Calculated properties

H-passivated Si(111) (one H per top-layer Si) after substitution of F for H at 2.6 nm⁻², recoil ejection of SiF from the surface, kick along the outward normal to the group SiF as a whole, which has 3 Si-Si bonds to the surface and whose Si lies 1.62 Å below the highest atom, 1.15 nm² cell at 0 K
functional: PBEsol on r2SCAN geometries
remark: the same calculation in r2SCAN missed its lab check on differences between elements' cohesive energies
frozen-atom removal energy (to take neutral SiF far away with every atom frozen): 6.09 eV